First-principles data

1. 1T-VSe2 (P-3m1), no spin: r²SCAN+rVV10 density 5.81 g/cm³, cohesive energy 4.24 eV/atom, states at Fermi level 0.872 per eV per atom
2. Al3AsP2 (Cmc21): an optimally tuned hybrid (PBE-based) tuned share of exact exchange at short range 29.5 %, spread of the Wannier function that it's tuned on 2.78 Å²
3. tetragonal WMo<sub>2</sub>N<sub>3</sub> (tungsten molybdenum nitride) (#123), dilute Cu impurity: r2SCAN heat of solution of Cu 1.69 eV, heat of solution of Cu at saturation 1.69 eV, change of volume by one atom of Cu 6.5 Å³, excess of the heat at saturation over that from the element 0.00 eV
4. tetragonal Mn<sub>2</sub>Fe<sub>3</sub>Sb<sub>4</sub> (manganese iron antimonide) (#84): r2SCAN lead of parallel spins over the best other order 58 meV per magnetic atom
5. Ba5BiO7 (C2/m): r²SCAN+rVV10 net moment 0.00 μB/atom
6. Ag₂HgSnTe₄ (P4̄2m, No. 111): PBEsol density 6.59 g/cm³, energy above competing phases 48 meV/atom, states at Fermi level 0.16 per eV per atom
7. tetragonal ordered MgSe<sub>0.75</sub>S<sub>0.25</sub> (#121): r²SCAN+rVV10 bulk modulus 53 GPa
8. rhombohedral Ba<sub>14</sub>AcBi<sub>6</sub>In<sub>6</sub>TaO<sub>42</sub> (#148): r²SCANh theoretical band gap 2.14 eV
9. orthorhombic PrCoGe<sub>2</sub> (praseodymium cobalt germanide) (#63): r2SCAN shear modulus 53 GPa, Young's modulus 134 GPa
10. Cs4Ni2Te5S (P1): r²SCAN+rVV10 energy of formation -0.80 eV/atom
11. Cu₂CdGaO₄ (I4̄2m, No. 121): HSE06 theoretical band gap 0.00 eV
12. Ni2Cu2Be3Si (Pn-3m): r2SCAN energy of formation -0.27 eV/atom
13. rhombohedral Cu<sub>3</sub>Ti<sub>3</sub>O<sub>8</sub> (copper titanium oxide) (#166): r2SCAN volume 12.2 Å³/atom
14. orthorhombic Ba<sub>3</sub>Sr<sub>2</sub>(BO<sub>3</sub>)<sub>3</sub>Br (#20): r²SCAN+rVV10 net moment 0.00 μB/atom
15. orthorhombic LaCu<sub>3</sub>Al<sub>2</sub> intermetallic (#65): r2SCAN volume 16.9 Å³/atom
16. triclinic Cs<sub>4</sub>BeGa<sub>3</sub>Ti<sub>3</sub>O<sub>12</sub>(AsO<sub>4</sub>) (#1): HSE06 theoretical least direct gap 4.86 eV, theoretical band gap with spin-orbit coupling 4.87 eV, density 3.96 g/cm³, energy above competing phases 31 meV/atom